First-principles data

formula, case, method, remark, ¹⁷O quadrupolar coupling constant C_Q [MHz], quadrupolar asymmetry parameter ηQ
amorphous InGaZnO4, "O atom (bonded to 2 In and 1 Ga; 3.09 Å from the defect) at interstitial H (charge -1; as H on metal; nearest metals Ga at 1.6 Å, Zn at 1.8 Å, Zn at 2.9 Å, Zn at 3.2 Å and Zn at 3.3 Å)", r2SCAN, such values missed their lab check; a learned potential made the glass; the structure isn't a minimum in HSE06; usually not the lowest form at this charge, 6.12, 0.40